Simulation summary

1. negatively charged NV center in diamond with back-site silicon, a strain of (0%, 0%, +1%) and isotopic abundances of 0.53% ¹³C and 10% ²⁹Si: r2SCAN hyperfine tensors nuclear memories per centre 0.303